Within DFT-r2SCAN, CuSi2P2 in P1 is found to have a density ρ of 3.40 g/cm^3, a cohesive energy (E_coh) of 4.16 eV atom⁻¹ and a density of states at the Fermi level of 0.072 per eV per atom.
Ag2KS4Sb in I-42m was studied in DFT-r2SCAN, where its density ρ equals 4.13 g/cm^3, its energy above the lowest-energy combination of other phases equals -1 meV per atom and its cohesive energy (E_coh) equals 3.11 eV atom⁻¹.
Within r2SCAN+rVV10, Ba2O6SnTh in C2/m is found to have a density ρ of 7.46 g/cm^3, an energy above the lowest-energy combination of other phases of 32 meV per atom and a cohesive energy (E_coh) of 6.27 eV atom⁻¹.
Ga3Mg in Pm-3m was studied in DFT-PBE, where its density ρ equals 5.17 g/cm^3, its energy above the lowest-energy combination of other phases equals 13 meV per atom, its cohesive energy (E_coh) equals 2.43 eV atom⁻¹ and its density of states at the Fermi level equals 0.33 per eV per atom.